First-principles data

| compound | symmetry | case | functional | remark | result |
|---|---|---|---|---|---|
| VNb₃S₈ | Imm2 | - | r2SCAN+D3(BJ) | doubtful | near-Fermi-level density of states (DOS, window half-width ≈ 0.4 eV) 0.347 states/eV per atom; spin polarization around the Fermi energy -46.02 % |
| Sn₂NbTe₄Se₂ | C2/m | - | OFR2 | - | near-Fermi-level density of states (DOS, window half-width ≈ 0.4 eV) 0.454 states/eV per atom |
| Ga₄PdIr₃Y₂ | P4̄m2 | - | DFT (LDA) | - | near-Fermi-level density of states (DOS, window half-width ≈ 0.4 eV) 0.548 states/eV per atom |
| 1T-PdTe₂ | - | In substituting for Pd, on 1 of 9 sublattice sites | DFT-PBEsol | - | near-Fermi-level density of states (DOS, window half-width ≈ 0.4 eV) 0.488 states/eV per atom |
| Ru₂O₅ | C2/m | - | r2SCAN+D3(BJ)-ATM | - | near-Fermi-level density of states (DOS, window half-width ≈ 0.4 eV) 0.447 states/eV per atom |
| PdSc₆Si₂ | P31m | As substituting for Si, on 1 of 6 sublattice sites | DFT-r2SCAN | doubtful: the cells may differ in a second way, such as a distortion that only some of them made, so their differences needn't come from the stated change | near-Fermi-level density of states (DOS, window half-width ≈ 0.4 eV) 1.098 states/eV per atom |
| Na₃B₂₀ | Cmmm | neutral vacant B site (site 4 of 6), 46 atoms per supercell | HISS | - | near-Fermi-level density of states (DOS, window half-width ≈ 0.4 eV) 0.045 states/eV per atom |
| Y6NiSn2 | P-62m | Pb substituting for Sn, 1 in 6 | vdW-DF2 | - | near-Fermi-level density of states (DOS, window half-width ≈ 0.4 eV) 1.364 states/eV per atom |
| CoZnAg₂TeO₆ | C2 | - | DFT-PBEsol | - | near-Fermi-level density of states (DOS, window half-width ≈ 0.4 eV) 0.320 states/eV per atom; spin polarization around the Fermi energy -71.76 %; largest atomic spin magnetic moment 2.550 μ_B; ΔE_mix vs. C2/m Ag₂Zn₂TeO₆ and C2/m Ag₂Co₂TeO₆ 6.619 meV atom⁻¹ |
| ZnAg₃Au₁₂ | P4/mmm | neutral vacant Au site (site 1 of 5), 32 atoms per supercell | DFT (LDA) | - | near-Fermi-level density of states (DOS, window half-width ≈ 0.4 eV) 0.287 states/eV per atom |
| Al₂FeB₂ | P4/mbm | neutral Al on the Fe site, 40 atoms per supercell | DFT-PBEsol | - | near-Fermi-level density of states (DOS, window half-width ≈ 0.4 eV) 0.346 states/eV per atom; spin polarization around the Fermi energy -1.31 %; total spin magnetic moment of the cell 2.808 μ_B; largest atomic spin magnetic moment 0.571 μ_B |
| Ru₂La₂CGe₂ | C2/m | - | r2SCAN+SOC | - | near-Fermi-level density of states (DOS, window half-width ≈ 0.4 eV) 0.479 states/eV per atom |